DFT results

When a two-dimensional (2D) nanosheet of monoclinic Mg$_2$MnCl$_6$ (C2/m) (N = 2 layers) is calculated with vdW-DF-C09, the magnetic moment is 0.6 μB per atom.
When NiNbO4 (I41md) is calculated with r2SCAN, the unit-cell edge length a is 6.595 angstrom and the unit-cell parameter c is 5.848 angstrom.